Task: estimate the PET-OMat-S (machine-learned potential) result for In2AsN (P4/mmm) (at 2 GPa) (remark: without LO-TO splitting).
Answer: highest optical phonon frequency at Γ 245 cm^-1

Q: What does HSEsol give for FrCs3Cl4 (#65)?
A: The softest optical mode frequency at q = 0 (negative if unstable) is 27.83 cm^-1.

Task: estimate the rVV10 result for SnSbSe3 (#148).
Answer: ΔEf -0.23 eV per atom

Q: What does DFT-LDA give for Cd2ScGe (#123)?
A: The softest optical mode frequency at q = 0 (negative if unstable) is 75.75 cm^-1.

Task: estimate the HISS result for SrSb2 (P21/m).
Answer: average volume per atom 32.4 Å³/atom

Task: estimate the WC result for YAuAgMg (#216).
Answer: DOS within ~0.2 eV of EF 0.635 states/eV per atom and average band velocity magnitude at EF 5.821 10⁵ m/s

Task: estimate the DSH+SOC result for NaAuGeSe2 (#13).
Answer: calculated minimum direct band gap 2.250 eV

Q: What does r2SCAN+D3(BJ) give for Zn4O3S (#121)?
A: The softest optical mode frequency at q = 0 (negative if unstable) is 112.1 cm^-1, the ε∞ (isotropic average) is 4.885 and the orientationally averaged refractive index in the long-wavelength limit is 2.210.

Task: estimate the HSE12 result for Ti3GaB (#221).
Answer: calculated VBM–CBM gap 0.00 eV

Task: estimate the r²SCAN result for Y3Pt2Zn (P4/mmm).
Answer: ρ 9.278 g/cm^3, average nearest-neighbor distance 3.016 Å, unit-cell parameter a 3.534 Å, c 10.35 Å and mean distance between the platinum site and the 8 closest atoms 3.016 Å

Q: What does GGA-PBEsol give for RbNaMgO2 (#15) (under 10 GPa)?
A: The static εr is 9.3.

Task: estimate the PET-MAD-S 1.6 (machine-learned potential) result for In4GaP4Sb (#44) (under 1.5 GPa).
Answer: average volume per atom 25.6 Å³/atom

Task: estimate the DFT-LDA result for WHfTiO6 (#149).
Answer: DOS within ~0.2 eV of EF 0.601 states/eV per atom, electron spin polarization in an energy window around EF 21.90 % and largest on-site spin moment 0.702 μ_B

Task: estimate the HSE result for Li3Ga (#225) (under 3 GPa).
Answer: DOS within ~0.2 eV of EF 0.320 states/eV per atom and average band velocity magnitude at EF 9.813 10⁵ m/s

Q: What does r²SCAN give for Cd4Bi2O (#139)?
A: The ΔEf is -0.20 eV per atom.

Task: estimate the mBJ result for Mg7Se2Te5 (#160) (shear strain of +3.6% between the [11-20] and [0001] directions).
Answer: calculated VBM–CBM gap 2.92 eV

Q: What does r²SCAN give for Cu2CdSnSSe3 (#8)?
A: The softest optical mode frequency at q = 0 (negative if unstable) is 50.27 cm^-1.

Q: What does r²SCAN give for BaB2TiO6 (#148) (fixed BaB2HfO6 cell)?
A: The average nearest-neighbor distance is 1.598 Å and the mean distance between the titanium site and the 6 closest atoms is 1.985 Å.

Q: What does HSE06+D3(BJ) give for Sc3AsS2Se4 (#8) (under uniaxial strain of +2.25% in the [010] direction)?
A: The calculated VBM–CBM gap is 1.38 eV.

Q: What does r²SCAN give for ordered Hf0.5Ti0.5Fe2 (#216) (remark: doubtful)?
A: The calculated VBM–CBM gap is 0.00 eV.

Task: estimate the PET-OMat-S (machine-learned potential) result for BaCuSn (#129).
Answer: softest optical mode frequency at q = 0 (negative if unstable) 14.20 cm^-1

Task: estimate the PET-OMat-S (machine-learned potential) result for LaTiGaGe2 (I-4m2) (remark: without LO-TO splitting).
Answer: highest optical phonon frequency at Γ 243 cm^-1

Task: estimate the WC result for LaY3Pd4O10 (#6) (remark: doubtful: it includes the strain energy of another functional's geometry).
Answer: mixing energy relative to La2Pd2O5 and Y2Pd2O5 in the P42/m structure 5.790 meV/atom

Q: What does HSE give for AuAlTe2 (R-3m)?
A: The calculated minimum direct band gap is 1.720 eV.